Simulation summary

According to r²SCAN, the (001) surface of Cu2SiSe3 (space group Cc) (ending in half a plane of Se over 2 Se) has a work function of 5.66 eV.
According to r²SCAN, the (001) face of ZrAuZnSn (space group Pmmm) (outermost layer ZrSn, subsurface AuZn and, on the other side, outermost layer AuZn, subsurface ZrSn) has a mean surface energy of 1.17 J/m² and a mean tensile surface stress averaged over directions of 2.0 N/m.
At the r²SCAN level, the (110) face of titanite-type CaSi2O5 (outermost layer O, subsurface CaSi, from the bulk band edges) shows an electron affinity of 2.04 eV.
According to r2SCAN+rVV10, a neutral H vacancy in C12H8CdN8S2 (space group P-1) (site 2i at 0.43 0.51 0.23, H-rich) has a defect formation energy of 2.71 eV.
According to r2SCAN+U+rVV10, Ag3NiBr8 (space group C2/m) has a layer thickness between outermost nuclei of 3.23 Å, a layer spacing in the crystal of 6.02 Å and a shortest contact between layers of 3.44 Å.
According to HSE, Sc on Si's site next to interstitial F in 4H-SiC (space group P63mc) has a binding energy (positive if they attract) (Sc_Si(0) + F_i(+1) → Sc_Si–F_i(+1)) of 1.43 eV, a binding energy (positive if they attract) (Sc_Si(-1) + F_i(+1) → Sc_Si–F_i(0)) of 1.48 eV and a binding energy (positive if they attract) (Sc_Si(-1) + F_i(-1) → Sc_Si–F_i(-2)) of 0.16 eV.
According to HSE, the complex formed by Ga-site In and Ga-site Ca (InGa–CaGa) in GaN has a net spin moment (charge +1) of 2 μB, a net spin moment (charge 0) of 1 μB and a net spin moment (charge -1) of 0 μB.
According to r²SCAN, the (110) surface of CsCl-type CaPd (space group Pm-3m) (ending in CaPd over CaPd) has a work function of 3.11 eV.
According to r²SCAN, the (101) face of strontianite (SrCO3) (space group Pnma) (outermost layer 2 O, subsurface SrC, from the bulk band edges) has an electron affinity of 0.69 eV.
At the HSE level, Cd on In's site next to Cd on In's site in zinc-blende InP (space group F-43m) (remark: the host may rearrange around Cd_In–Cd_In(+1); shallow levels aren't counted) shows a highest stable charge of 1 e.
At the r2SCAN+rVV10 level, SbTeSe4 (space group P2/m) shows a volume of 27.0 Å³ per atom.
At the r2SCAN+U level, the (001) surface of SrFeP2O7 (space group P21/c) (ending in O over Sr) shows a tensile surface stress averaged over directions of 0.1 N/m.
At the r²SCAN level, a neutral missing In atom (VIn) in RuIn3 (space group P42/mnm) (Wyckoff position 4c at (0, 0.5, 0), In-rich limit) shows a defect formation energy of 2.51 eV.
According to r2SCAN+rVV10, RbAcSnS3 (space group P21/m) has an energy above hull of 65 meV/atom, a cohesive energy of 4.46 eV/atom, a density of 4.34 g/cm³ and a formation energy with spin-orbit coupling of -1.560 eV/atom.
At the r²SCAN level, the (110) face of ErCu4Al8 (space group I4/mmm) (outermost layer a half layer of Al, subsurface 2 Al and 2 Cu) shows a work function of 4.36 eV.
According to HSE, the complex formed by Hf-site Nb and Hf-site Mg (NbHf–MgHf) in monoclinic HfO2 has a binding energy (positive if they attract) (Mg_Hf(-2) + Nb_Hf(+1) → Mg_Hf–Nb_Hf(-1)) of 0.65 eV, a binding energy (positive if they attract) (Mg_Hf(-2) + Nb_Hf(0) → Mg_Hf–Nb_Hf(-2)) of 0.12 eV and a binding energy (positive if they attract) (Mg_Hf(-2) + Nb_Hf(-1) → Mg_Hf–Nb_Hf(-3)) of -0.39 eV.